First-principles data

CsAgRuCl6 (space group P312) / PET-OMat-S (machine-learned potential) / ΔH_f -1.04 eV atom⁻¹
LaAg₄In₈ (space group C2/m, No. 12) / WC (remark: doubtful: it includes the strain energy of another functional's geometry) / ΔH_f -0.17 eV atom⁻¹
Mg₄AlSn (space group P4/mmm, No. 123) / vdW-DF-C09 (remark: doubtful: it includes the strain energy of another functional's geometry) / ΔH_f -0.02 eV atom⁻¹
Cu3AgBi2O8 (space group P-1) / HSE06 hybrid DFT (remark: doubtful: it includes the strain energy of another functional's geometry) / ΔH_f -0.60 eV atom⁻¹